* Sc2RhSi2 (No. 127): DFT-r2SCAN Si–Si nearest-neighbor distance 2.41 Å, distance between the nearest rhodium and silicon atoms 2.46 Å, distance between the nearest scandium and silicon atoms 2.70 Å
* PdPtSb2 (P-3m1): DFT-r2SCAN density of states at the Fermi energy including spin-orbit interaction 0.47 per eV per atom